Simulation summary

HISS gives the (100) surface of SrSnS2 (Pmn21) (6.2 Å film) an E_vac − EF of 3.4 eV.

DFT-r2SCAN predicts that the (010) surface of In2TiF6 (C2/m) (11.3 Å film) has a γ_surf of 0.2 J m-2.

r2SCAN+SOC predicts that the (010) facet of Mo1 V3 (Cmcm, no. 63) (t_film = 12.6 Å) has a D(E) averaged from about 0.2 eV below to about 0.2 eV above EF of 1.351 states/eV per atom.

DFT-r2SCAN predicts that the (100) facet of Al1 Ga2 N3 (Cmc21, no. 36) (t_film = 14.2 Å) has an E_vac − E_VBM of 6.1 eV.